r²SCAN+rVV10 predicts that a neutral Cr-site vacancy (v$_{Cr}$) in Cr1 V4 [R$\bar{3}$m] (35-atom host supercell) has a DOS near E$_F$ (about ±0.4 eV) of 1.237 states/eV per atom. DFT (PBEsol) gives Ag on the Rh site (Ag$_{Rh}$) in Rh3 W1 [P6$_3$/mmc] (1 out of 18) a DOS near E$_F$ (about ±0.4 eV) of 0.699 states/eV per atom. HSE06 hybrid DFT gives Ag on the Rh site (Ag$_{Rh}$) in Rh2 Y1 Zn3 [P6/mmm] (1 out of 12) a DOS near E$_F$ (about ±0.4 eV) of 0.408 states/eV per atom. MS0 gives Ba3LaFe2O9 [P-3m1] a DOS near E$_F$ (about ±0.4 eV) of 0.288 states/eV per atom, an electron spin polarization in an energy window around E$_F$ of -92.93 % and a maximum atom-resolved spin moment of 1.990 Bohr magnetons.